Calculated properties

With DFT-PBE, we obtain for ordered NiGe0.5Si0.5 (space group P21/m, No. 11) (uniaxially strained by +2% along [010]) a longest Si bond length in the first coordination shell of 2.424 Å and a mean transverse normal strain of -0.823 %.
Calculations on MnP-type NiSi (space group Pnma) (-2% biaxial strain in the (001) plane) with DFT-PBE yield a longest Si bond length in the first coordination shell of 2.623 Å and an out-of-plane strain normal to (001) of 2.117 %.
With DFT-PBE, we obtain for palladium nickel silicide (Pd3Ni5Si8) (space group Pm, No. 6) (+3% biaxial strain parallel to (010)) a longest Si bond length in the first coordination shell of 2.692 Å and an out-of-plane strain normal to (010) of -4.983 %.
Calculations on WTi3Si3Ge (space group Pm) (+1.2% biaxial strain in the (001) plane) with DFT-r2SCAN yield a longest Si bond length in the first coordination shell of 3.054 Å and an out-of-plane strain normal to (001) of -0.935 %.
Calculations on hafnium niobium silicide (HfNb3Si4) (space group Pmmm, No. 47) (pressurized to 16 GPa) with DFT-PBEsol yield a longest Si bond length in the first coordination shell of 2.915 Å and a ΔV/V0 of -8.057 %.
With DFT-PBE, we obtain for tungsten molybdenum silicide (W2MoSi6) (space group C222, No. 21) (+1% biaxial strain parallel to (001)) a longest Si bond length in the first coordination shell of 2.726 Å and an out-of-plane strain normal to (001) of -0.643 %.
With DFT-PBE, we obtain for ordered Sn0.5Ge0.25Si0.25 (space group Cm, No. 8) (uniaxially strained by +1.6% along [100]) a longest Si bond length in the first coordination shell of 2.665 Å and a mean transverse normal strain of -0.326 %.
With DFT-PBEsol, we obtain for GeSi2 (space group Imma, No. 74) (pressurized to 4.5 GPa) a longest Si bond length in the first coordination shell of 2.369 Å and a ΔV/V0 of -4.611 %.
Calculations on PtNi3GeSi3 (space group Pm, No. 6) (-2.4% biaxial strain parallel to (001)) with DFT-PBE yield a longest Si bond length in the first coordination shell of 2.668 Å and an out-of-plane strain normal to (001) of 2.634 %.
With DFT-PBEsol, we obtain for ordered Ta0.5Nb0.5Si0.5Ge0.5 (space group Pmm2, No. 25) a longest Si bond length in the first coordination shell of 3.206 Å.
With DFT-r2SCAN, we obtain for Pt3PdGe2Si2 (space group Pm, No. 6) (pressurized to 8 GPa) a longest Si bond length in the first coordination shell of 2.579 Å and a ΔV/V0 of -4.252 %.
Calculations on orthorhombic Sr2Si (space group Pnma) with DFT-PBE yield a longest Si bond length in the first coordination shell of 3.839 Å.